## cinnabar-type HgSe in P3221, +1.2% shear strain between [11-20] and [1-100]
rev-vdW-DF2 results
50th-percentile optical transition energy: 2.928 eV
E_strain: 0.179 meV per atom
σ_shear: 0.180 GPa

## GeNbF6 in Fm-3m
rSCAN results
remark: doubtful: the average over energy may be far from the value at the Fermi level itself, and can even change the other way
average DOS within approximately ±0.2 eV of the Fermi level: 1.812 states/eV per atom

## orthorhombic MnScSi in Pnma, #62
PET-OMat-S (machine-learned potential) results
bulk modulus K: 111 GPa

## rhombohedral Sc3Y5Sb6As2 in R-3m, #166
PET-OMAD-S+D3(BJ) (machine-learned potential) results
polycrystalline shear modulus in the Voigt-Reuss-Hill approximation: 41.29 GPa
Hill-averaged Young's modulus: 103.8 GPa
C11: 123.8 GPa
C12: 34.90 GPa
C13: 55.22 GPa
C33: 104.0 GPa